First-principles data

crystal & space group & case & functional & surface energy σ [J m⁻²] \\
\hline
Li$_{2}$BaAs$_{2}$(100) surface & I4/mmm, #139 & 13.5 Å film & r2SCAN meta-GGA & 0.88 \\